Calculated properties

crystal & symmetry & case & experiment & theory & IP [eV] \\
\hline
cubic ScF3(100) surface & - & - & - & r²SCAN & 10.04 \\
trigonal Sr2H3I(10-11) surface & #164 & - & - & r²SCAN & 4.36 \\
monoclinic BaBS3(101) surface & #14 & - & - & r²SCAN & 5.37 \\
hexagonal Ca3SbBO3(11-28) surface & #194 & - & - & r²SCAN & 3.67 \\
rhombohedral YI3(0001) surface & #148 & - & - & r²SCAN+rVV10 & 6.79 \\
orthorhombic CaHfO3(001) surface & #62 & - & - & r²SCAN & 6.14 \\
monoclinic TeBrCl(100) surface & #14 & - & - & r²SCAN+rVV10 & 5.88 \\
Mg2CdTe3 & Cc & (010) surface & - & r²SCAN+rVV10 & 6.00 \\
Ruddlesden–Popper K2SrTa2O7(001) surface & - & - & - & r²SCAN & 4.19 \\
GaVO4 & P2/c & (111) surface & - & r²SCAN & 8.15 \\
cubic LiZnSb(110) surface & - & - & - & r²SCAN & 3.98 \\
rock-salt BaSe(100) surface & - & - & BaSe (cubic, Fm-3m): ionisation energy = 4.7 eV (298 K, photoelectric threshold) & r²SCAN & 4.45 \\
cubic Gd2Ti2O7(110) surface & #227 & - & - & r²SCAN & 5.92 \\
orthorhombic GdTiO3(100) surface & #62 & - & - & r²SCAN & 3.11 \\
cubic CsVN2(111) surface & #227 & - & - & r²SCAN & 2.46 \\
orthorhombic MgSiAsP(012) surface & #24 & - & - & r²SCAN & 5.42 \\
monoclinic Ti2SnO6(110) surface & #12 & - & - & r²SCAN & 7.44 \\
orthorhombic BaCaPb(101) surface & #62 & - & - & r²SCAN & 2.55 \\
tetragonal K2HgSnS4(110) surface & #121 & - & - & r²SCAN & 3.99 \\
hexagonal CsMgBr3(10-10) surface & #194 & - & - & r²SCAN+rVV10 & 6.03 \\
monoclinic LaBiOS2(001) surface & #11 & - & - & r²SCAN+rVV10 & 5.36 \\
NiTeO3 & Pnma & (001) surface & - & r²SCAN+U & 5.94 \\
Tl4SeI2 & Cmce & (010) surface & - & r²SCAN+rVV10 & 4.38 \\
orthorhombic HgZn2Te2S(110) surface & #36 & - & - & r²SCAN+rVV10 & 5.53 \\
rhombohedral CsSbO3(0001) surface & #148 & - & - & r²SCAN+rVV10 & 3.84 \\
tetragonal AgIn2SbTe2(001) surface & #119 & - & - & r²SCAN+rVV10 & 5.06 \\
LiTl2GaF6 & Fm-3m & (111) surface & - & r²SCAN & 6.23 \\
monoclinic Li4P2O8·4H2O(100) surface & #14 & - & - & r²SCAN+rVV10 & 6.06 \\
monoclinic LiCaFeN2(102) surface & #14 & - & - & r²SCAN & 2.66 \\
orthorhombic Sr2Bi2S5(100) surface & #62 & - & - & r²SCAN+rVV10 & 5.66 \\
orthorhombic K2WSe4(001) surface & #62 & - & - & r²SCAN+rVV10 & 4.91 \\
rhombohedral AuSiP(11-20) surface & #160 & - & - & r²SCAN & 5.67 \\